Simulation summary

| Formula | Symmetry | Method | Remark | Calculated maximum bandgap in the neighbourhood of the Fermi energy [eV] | Calculated HOMO-LUMO energy gap ΔEHL [eV] |
|---|---|---|---|---|---|
| H₄MnO₂Br₂ | C2/m, #12 | GGA-PBEsol | not the ground state | 1.471 | 1.471 |